DFT results

[r2SCAN meta-GGA] tetragonal AgAl2Cr (P4/mmm): net magnetization = 0.29 Bohr magnetons per atom
[r2SCAN meta-GGA] Heusler Co2MnSi (Fm-3m): net magnetization = 1.25 Bohr magnetons per atom; vs experimental value: saturation moment per atom = 1.23 μB (L2_1 Heusler)
[r2SCAN meta-GGA] monoclinic Ge3La2Mg3 (C2/m): net magnetization = 0.00 Bohr magnetons per atom
[r2SCAN meta-GGA] Co5Ge (P21/m): net magnetization = 1.44 Bohr magnetons per atom
[r2SCAN meta-GGA] tetragonal AuGaMn2 (I4/mmm): net magnetization = 0.00 Bohr magnetons per atom
[r2SCAN meta-GGA] rhombohedral Fe2GeRu3 (R-3m): net magnetization = 0.75 Bohr magnetons per atom
[r²SCAN+U] tetragonal MnO2Zn (I-42d): net magnetization = 0.00 Bohr magnetons per atom
[r²SCAN+rVV10] orthorhombic COTeTh2 (Cccm): net magnetization = 0.00 Bohr magnetons per atom
[r2SCAN meta-GGA] tetragonal Cl2Cs2I4Pt (P4_2/mnm): net magnetization = 0.00 Bohr magnetons per atom
[r2SCAN meta-GGA] Mn4N3 (C2/c): net magnetization = 0.00 Bohr magnetons per atom
[r2SCAN meta-GGA] beta-dicalcium silicate: net magnetization = 0.00 Bohr magnetons per atom
[DFT (PBEsol)] rhombohedral BeMn3Nb2 (R-3m): net magnetization = 0.00 Bohr magnetons per atom
[r2SCAN meta-GGA] orthorhombic LiNbO4Rb2 (Cmc2_1): net magnetization = 0.00 Bohr magnetons per atom
[r2SCAN meta-GGA] Zr2TiN4 (Pnma): net magnetization = 0.00 Bohr magnetons per atom
[r²SCAN+rVV10] orthorhombic CrITe (Pmmn) (remark: the magnetic order is undecided): net magnetization = 1.01 Bohr magnetons per atom
[r2SCAN meta-GGA] orthorhombic Ag2FO (Cmme) (remark: the magnetic order is undecided): net magnetization = 0.00 Bohr magnetons per atom